Simulation summary

formula & symmetry & theory & remark & ΔE (vs. P31c phase) [meV/atom] \\
\hline
gamma-trigermanium tetranitride & Fd-3m & PET-OMat-S (machine-learned potential) & - & 113.8 \\
beta-trisilicon tetranitride & P63/m & DFT (PBEsol) & - & -0.32 \\
tritin tetranitride (Sn3N4) & P63 & PBE+D3 & doubtful: it includes the strain energy of another functional's geometry & -5.58 \\